Computed values

We ran PBE on a two-dimensional crystal of tungsten ditelluride (biaxially strained in plane by +1.6%) and found that its ionization potential (IP) is 4.77 eV.
We ran PBEsol on a two-dimensional crystal of gallium(II) sulfide and found that its ionization potential (IP) is 5.99 eV.